Simulation summary

Compound, Space group, Functional, Remark, Result
RaPb2O2Te, P21/m, r²SCAN+rVV10, -, number of 6s electrons per lead atom in filled states 1.8; mean energy of the filled lead 6s states measured from the valence band edge -6.75 eV; number of 6p electrons per lead atom in filled states 1.5; mean energy of the filled lead 6p states measured from the valence band edge -2.74 eV; number of 2p electrons per oxygen atom in filled states 5.1; mean energy of the filled oxygen 2p states measured from the valence band edge -2.54 eV
USnF6, P2/c, r²SCAN+rVV10, -, ΔHf -3.43 eV/atom
PaOSCl, R3m, r²SCAN+rVV10 shifted to the HSE06 gap, -, "ordinary refractive index at 589 nm 2.81; n (E ∥ c, λ = 589 nm) 2.46"
La2Ag3In4Al, P-4m2, DFT (r2SCAN), -, first-neighbor distance r(Ag–In) 2.66 Å; first-neighbor distance r(In–Al) 2.77 Å; first-neighbor distance r(La–In) 3.47 Å
Sr3Sb5, P-1, r²SCAN+rVV10, -, V/N 33.1 Å3/atom
Mg3Ir4Al, P4/mmm, DFT (r2SCAN), -, "Drude plasma frequency 7.12 eV; vF,rms 8.01 ×10⁵ m/s; resistivity–mean free path product (ρλ) 8.64 ×10⁻¹⁶ Ω m²; min. plasma freq. 5.70 eV; maximum plasma frequency 7.73 eV; figure of merit ρλ along the optimal transport axis 7.34 ×10⁻¹⁶ Ω m²"
UB2C, R-3m, DFT (r2SCAN), -, ⟨q_Bader⟩(U) 1.78 e; ⟨q_Bader⟩(B) 0.30 e; ⟨q_Bader⟩(C) -2.37 e
Ti6MnAs2, P-62m, DFT (r2SCAN), "metallic, and in good metals electrons carry most of the heat", Pugh's ductility index (B/G) 1.71; longitudinal wave velocity 6.36 km/s; shear sound velocity 3.64 km/s; average speed of sound 4.05 km/s; Debye temperature 480 K; κ_min 1.2 W m-1 K-1
Zr13Ru2, P-1, DFT (r2SCAN), -, average Bader volume per Zr atom 21.3 Å³; average Bader volume per Ru atom 27.7 Å³
C15H18O5S2, Cc, r²SCAN+rVV10, -, first-neighbor distance r(C–H) 1.08 Å; first-neighbor distance r(C–O) 1.21 Å; shortest C–C distance 1.34 Å; first-neighbor distance r(O–S) 1.44 Å
K6NpO6, R-3, r²SCAN+U, -, magnitude of e²qQ/h at the O site 1.91 MHz; highest pure quadrupole resonance frequency of oxygen 0.564 MHz
ZrAl3-type Pd3In, I4/mmm, DFT (r2SCAN), -, "ε″ (interband, 0.5 eV) 64; ε″ (interband, 0.75 eV) 61; ε″ (interband, 1 eV) 65; ε″ (interband, 1.25 eV) 51; ε″ (interband, 1.5 eV) 38; ε″ (interband, 2 eV) 21"